r2SCAN predicts that O6 Pb2 Sb1 Sc1 (Amm2, no. 38) has a V/N of 13.5 Å^3/atom.
r2SCAN predicts that N1 Ta1 (P6_3mc, no. 186) has a calculated density of 12.45 g/cc, a mean nearest-neighbour (NN) spacing of 1.966 Å, an a of 3.138 Å, a cell parameter along the c axis of 6.096 Å and a mean distance d_avg of the 4 nearest atoms from the Ta site of 2.074 Å. Experiment gives N1 Ta1 (hexagonal) a density of 14.36 g/cm³ (X-ray density).
PET-MAD-S 1.6 (machine-learned potential) gives Al6 Nb1 Ti1 (C2/m, no. 12) ((100) plane strained biaxially by -2.4%) a strain-induced change in total energy of 15.58 meV per atom and an average in-plane normal stress (+ tensile, − compressive) of -7.034 GPa.
r2SCAN gives InAlO3 (P63/mmc) (-1% biaxial strain in the (10-10) plane) a lowest optical phonon frequency at Γ (imaginary shown as negative) of 97.03 cm-1.
PBEsol predicts that an atomically thin sheet of Mo1 Nb1 Se2 Te2 (in-plane strain: -3%, biaxial) has a mean nearest-neighbour (NN) spacing of 2.614 Å, a vertical height h between the lowest and highest atoms of 4.004 Å, a minimum distance from Se to its nearest neighbors of 2.525 Å and a first-shell Se bond distance (max.) of 2.640 Å.
PBE predicts that SiSn (P3m1) (+1.5% biaxial strain in the (0001) plane) has a V/N of 28.5 Å^3/atom.
PET-MAD-S 1.6 (machine-learned potential) predicts that N3 Ti1 Zr2 (P2/m, no. 10) has an arithmetic mean of the Voigt and Reuss shear moduli of 137.5 GPa, an E_VRH of 342.6 GPa, a Γ-point frequency of the computational cell's topmost phonon branch of 565.2 cm-1 and a relative energy vs. P21/m ordering of 9.012 meV per atom.
HSE06@PBE gives MgCd3Te4 (Cm) (+2.4% biaxial strain in the (010) plane, other dimensions held) a theoretical E_gap of 1.64 eV.
PBE gives NbOTe (Cmmm) a V/N of 18.9 Å^3/atom.
MACE-MPA-0 (machine-learned potential) gives In1 Mo2 Te8 Zr2 (Imm2, no. 44) an arithmetic mean of the Voigt and Reuss shear moduli of 21.94 GPa and an E_VRH of 56.03 GPa.
LDA gives an atomically thin sheet of Bi1 Br1 In1 P1 (in-plane strain: +1%, biaxial) a lowest optical phonon frequency at Γ (imaginary shown as negative) of 62.02 cm-1.
PET-OMAD-S (machine-learned potential) gives Mo1 Si6 W2 (C222, no. 21) ((001) plane strained biaxially by +3%) (remark: without LO-TO splitting) a highest optical phonon frequency at Γ of 416 cm-1.
rigid-ion Morse (force field) predicts that Ba1 Ca1 O6 Zr2 (P4/mmm, no. 123) has an arithmetic mean of the Voigt and Reuss shear moduli of 97.54 GPa, an E_VRH of 248.3 GPa, an elastic stiffness coefficient c11 of 398.0 GPa, an elastic stiffness coefficient c12 of 77.35 GPa, an elastic stiffness coefficient c13 of 72.55 GPa and an elastic stiffness coefficient c33 of 400.6 GPa.
SevenNet-0 (machine-learned potential) predicts that TiMo2SnSe8 (C2/m) (remark: without LO-TO splitting) has a highest optical phonon frequency at Γ of 236 cm-1.
PET-OMAD-S (machine-learned potential) gives Nb1 Si2 Y1 (Pmc2_1, no. 26) a lowest optical phonon frequency at Γ (imaginary shown as negative) of 125.0 cm-1.
GW (G0W0 from PBE) gives O8 Ti1 Zr3 (I-42m, no. 121) a theoretical E_gap of 5.14 eV.
rev-vdW-DF2 gives WTaSe2Te2 (P-6m2) (-0.8% uniaxial strain along [1-100]) an average Poisson strain of 0.172 %.
HSE06 gives Ga1 N3 Sc1 Y1 (P3m1, no. 156) (ε_[11-20] = +1%, uniaxial) a theoretical E_gap of 1.83 eV.
PBEsol predicts that Cu5 In3 O4 (Cm, no. 8) ((010) plane strained biaxially by -1%) (remark: doubtful: the average over energy may be far from the value at the Fermi level itself, and can even change the other way) has a density of states within about 0.4 eV of the Fermi energy of 0.200 states/eV per atom.
PET-OMat-S (machine-learned potential) gives Cs2 Mg3 N2 S1 (P6/mmm, no. 191) a bulk modulus B0 of 24 GPa.
PET-MAD-S 1.6+D3(BJ) (machine-learned potential) predicts that Al1 B1 S4 Zn1 (I-4, no. 82) has a lowest optical phonon frequency at Γ (imaginary shown as negative) of 125.1 cm-1.
r2SCAN predicts that Al2 Cu3 Pt3 (R-3m, no. 166) has a density of states within about 0.2 eV of the Fermi energy of 0.297 states/eV per atom.
PBEsol gives Mg1 N2 (I4/mmm, no. 139) a lowest optical phonon frequency at Γ (imaginary shown as negative) of 186.0 cm-1.
PBEsol predicts that low cristobalite (SiO2) (ε_[100] = +2.4%, uniaxial) (remark: doubtful) has a lowest optical phonon frequency at Γ (imaginary shown as negative) of 26.48 cm-1.